Simulation summary

Compound	Symmetry	Method	Computed electronic band gap [eV]
K3NaAg2SbBi	P1	HSE06 hybrid DFT	1.41